DFT results

MoN(10−10) with a TiAl(101) overlayer / r2SCAN+rVV10 (remark: this method failed its lab check) / work of interfacial separation per unit area: 3.37 J m-2 / work of adhesion W_ad (at most 2γ_metal): 3.37 J m-2 / contact angle θ: 50 °
CdS(0001) covered by Ni3Sb / r2SCAN meta-GGA / interfacial energy σ: 0.23 J m-2